{"compound": "CH3CoNa3O7P2", "space_group": "P2_1/m", "method": "r2SCAN+rVV10", "theoretical E_g [eV]": 1.78}